First-principles data

At the RPBE//r2SCAN+rVV10 level, the etch step (*O)3Ti(OH) + HCl(g) → (*O)3TiCl + H2O(g) (HCl replacing OH; Ti in place of the reacting Si atom) on α-cristobalite SiO2(101) at a single-silanol coverage of 4.9 groups/nm² (periodic slab with a lateral area of 1.63 nm²) (remark: r2SCAN+rVV10 missed its lab check on barriers; a higher saddle may lie on the way; the saddle covers only a later part of the step) shows an activation barrier (from the start of the path) of 0.16 eV, a transition-state energy (relative to the separated reactants) of -0.24 eV and an overall barrier (largest rise from any state to a later one, desorption included) of 0.30 eV.